Within PET-MAD-S 1.6 (machine-learned potential), Ir<sub>4</sub>BiSb<sub>3</sub>Se<sub>4</sub> (R3) is found to have a shear sound speed (polycrystalline) of 2.574 km s⁻¹ and an elastic-constant Debye temperature T<sub>D</sub> of 310.1 K.